| compound | symmetry | theory | static dielectric constant used in the polaron calculation |
|---|---|---|---|
| Zn2GeSe4 | I-4 | r2SCAN meta-GGA | 10.2 |